With HSE06-D3(BJ)//r2SCAN+rVV10 with a ωB97M-V cluster correction, we obtain for the etch step (*Ge)SiF3 + HF(g) → *GeH + SiF4(g) (HF breaking the last Si-Ge back bond; once the site has reacted with 2 F2; Ge in place of two of the site's Si neighbours) on Si(100)-(2×1):F with one F on each dimer atom (lateral cell area of 1.18 nm²) (remark: r2SCAN+rVV10 missed its lab check on barriers; a barrierless path may exist; a higher saddle may lie on the way; a lower path may exist; other bonds change too; the saddle covers only a later part of the step) a transition-state energy relative to the initial state of the path of 1.17 eV and a ΔE_TS (relative to the separated reactants) of 0.62 eV.

With HSE06-D3(BJ)//r2SCAN+rVV10 with a ωB97M-V cluster correction, we obtain for the etch step (*GeH)(*Si)2SiH + HCl(g) → (*GeH)(*Si)SiHCl + *SiH (HCl breaking the Si-Si back bond) on Si0.5Ge0.5(100)-(2×1), with one H on each dimer atom (at the Si that starts bonded to H at 1.49, Si at 2.35, Si at 2.36 and Ge at 2.46 Å, whose 2.36 Å bond breaks, 1.22 nm² cell) (remark: r2SCAN+rVV10 missed its lab check on barriers; a lower path may exist; one random arrangement of the alloy) an activation barrier relative to the adsorbed reactants of 1.52 eV, a ΔE_TS vs. isolated reactants of 1.33 eV, a reverse barrier of 1.73 eV and a ΔE‡_overall (maximum of E_j − E_i with state j after state i) of 1.52 eV.

With ωB97M-V//r2SCAN+rVV10, we obtain for the reaction N-H* + Hf(NMe2)4 → N-Hf(NMe2)3* + HNMe2 (Hf(NMe2)4 = tetrakis(dimethylamido)hafnium) on amorphous Si3N4 with 4.3 NH2 and 4.3 NH per nm² (1.16 nm² cell) (remark: r2SCAN+rVV10 missed its lab check on barriers; crowded by its periodic images; its edge-sharing tetrahedra may be unusually reactive; one patch of a glass that a learned potential made; the adsorbed molecule has a nearly broken bond; the slab has a lower form) an activation energy from the adsorbed state of 0.47 eV.

Calculations on the reaction O-H* + SiMe3(OMe) → O-SiMe3* + MeOH (SiMe3(OMe) = methoxytrimethylsilane) on amorphous Al2O3 with 7.2 OH per nm² (1.11 nm² cell) with rev-vdW-DF2//r2SCAN+rVV10 (remark: r2SCAN+rVV10 missed its lab check on barriers; crowded by its periodic images; one patch of a glass that a learned potential made; the slab has a lower form) yield an activation energy from the adsorbed state of 1.37 eV and a saddle-point energy relative to the isolated reactants of 0.33 eV.